DFT results

Sr3PaO6 in R-3 by r2SCAN meta-GGA → average Bader volume per Sr atom 18.0 Å3, average Bader volume per Pa atom 15.8 Å3, average Bader volume per O atom 18.2 Å3